Computed values

r2SCAN predicts that the Te_{O} defect in baddeleyite-type hafnia (O site, CN = 4 (Hf), d_avg = 2.20 Å, M = 1 μB (q = +5), 0 μB (q = +4), metastable at q = +5) (remark: it has rearranged away from the named sites; one charge is never the lowest (negative U); an unsure charge correction; the host also self-traps holes; such barriers missed their lab check, and real ones can be far lower) has a classical hole trapping barrier from configuration-coordinate potential energy curves, defect charge +4 before capture of 0.17 eV and a Marcus-theory energy barrier to hole capture, initial charge +4 of 0.17 eV.
HISS predicts that the W_{Hf} defect in HfZrO4 (HZO) in Pc (total magnetic moment 1 μB for q = -3 and 0 μB for q = -4) (remark: such barriers missed their lab check, and real ones can be far lower) has a classical barrier for electron capture at charge state -3 (configuration-coordinate diagram) of 0.18 eV and a Marcus barrier for conduction-band electron capture by the -3 charge state of 0.15 eV.
HISS predicts that the Os_{Si} defect in beta-silicon nitride in P63/m (spin magnetic moments of 1 and 0 μB in charge states -1 and -2, respectively, metastable in charge state -2) (remark: one charge is never the lowest (negative U); a lower electronic state was found; such barriers missed their lab check, and real ones can be far lower) has a classical barrier for electron capture at charge state -1 (configuration-coordinate diagram) of 0.14 eV and a Marcus barrier for conduction-band electron capture by the -1 charge state of 0.11 eV.
HSE06 gives As on Ga's site in wurtzite GaN in P63mc (net spin 1 μB at charge +1 and 0 μB at charge 0) (remark: one charge is never the lowest (negative U); one vibration describes it poorly; from an extrapolated curve; such barriers missed their lab check, and real ones can be far lower) a classical hole trapping barrier from configuration-coordinate potential energy curves, defect charge 0 before capture of 0.47 eV.
r2SCAN gives the Ga_{C} defect in C (carbon) in Fd-3m (total magnetic moment 1 μB for q = 0 and 0 μB for q = -1) (remark: the carrier changes its orbital on the way; from an extrapolated curve; such barriers missed their lab check, and real ones can be far lower) a classical hole trapping barrier from configuration-coordinate potential energy curves, defect charge -1 before capture of 1.54 eV.
HSE06 predicts that interstitial Au in α-quartz SiO2 in P3221 (net spin 0 μB at charge +1 and 1 μB at charge 0) (remark: one charge is never the lowest (negative U); from an extrapolated curve; such barriers missed their lab check, and real ones can be far lower) has a classical barrier for electron capture at charge state +1 (configuration-coordinate diagram) of 0.10 eV.
HISS gives the N_{C}-H_{i} complex in 4H-silicon carbide (at a cubic (k) C lattice site, total spin moment 0 μB in the +2 charge state and 1 μB in the +1 charge state) (remark: it has rearranged away from the named sites; one charge is never the lowest (negative U); the pair isn't bound at some charges; one vibration describes it poorly; from an extrapolated curve; such barriers missed their lab check, and real ones can be far lower) a classical barrier for electron capture at charge state +2 (configuration-coordinate diagram) of 0.04 eV, a Marcus barrier for conduction-band electron capture by the +2 charge state of 0.11 eV and a Marcus-theory energy barrier to hole capture, initial charge +1 of 0.00 eV.
HISS gives interstitial Mn in diamond-cubic Ge in Fd-3m (net spin 5 μB at charge +2 and 4 μB at charge +1) (remark: from an extrapolated curve; such barriers missed their lab check, and real ones can be far lower) a classical barrier for electron capture at charge state +2 (configuration-coordinate diagram) of 0.33 eV.
r2SCAN gives the Cl_{i} defect in diamond cubic silicon in Fd-3m (total magnetic moment 0 μB for q = +1 and 1 μB for q = 0) (remark: depends on the cell's size; from an extrapolated curve; such barriers missed their lab check, and real ones can be far lower) a classical barrier for electron capture at charge state +1 (configuration-coordinate diagram) of 0.01 eV.
DD-r2SCAN predicts that the C_{i} defect in beta-gallium(III) oxide (spin magnetic moments of 0 and 1 μB in charge states 0 and -1, respectively, metastable in charge state 0) (remark: a lower electronic state was found; one vibration describes it poorly; such barriers missed their lab check, and real ones can be far lower) has a classical barrier for electron capture at charge state 0 (configuration-coordinate diagram) of 1.86 eV.
HSE06 predicts that the Fe_{Al} defect in corundum (aluminum oxide) (total magnetic moment 5 μB for q = 0 and 4 μB for q = -1) (remark: from an extrapolated curve; such barriers missed their lab check, and real ones can be far lower) has a classical barrier for electron capture at charge state 0 (configuration-coordinate diagram) of 1.81 eV.
DD-r2SCAN gives the V_{O} defect in m-zirconium dioxide (O site type: 3 × Zr at mean 2.09 Å, spin polarization 0 μB at q = +2 and 1 μB at q = +1) (remark: from an extrapolated curve; such barriers missed their lab check, and real ones can be far lower) a classical barrier for electron capture at charge state +2 (configuration-coordinate diagram) of 0.18 eV.
r2SCAN gives Hf on In's site next to a vacancy of O in InGaZnO4 in P2/m (with its cations ordered, on the In site with 6 O neighbours at a mean 2.19 Å and the O site with 1 Ga + 3 In neighbours at a mean 2.15 Å, net spin 1 μB at charge +2 and 0 μB at charge +1, in a metastable form at charge +1) (remark: one charge is never the lowest (negative U); the pair isn't bound at some charges; such barriers missed their lab check, and real ones can be far lower) a classical barrier for electron capture at charge state +2 (configuration-coordinate diagram) of 0.10 eV and a classical hole trapping barrier from configuration-coordinate potential energy curves, defect charge +1 before capture of 0.11 eV.